According to PET-OMat-S (machine-learned potential), rhombohedral Zr2V3W (No. 166) has a formation energy of 0.0 eV/atom.
According to LDA, orthorhombic RuCo (No. 51) has a N(E) within ~0.4 eV of E_F of 1.358 states/eV per atom, a DOS spin polarization near E_F of 4.78 % and a highest spin moment of any atom of 0.394 μB.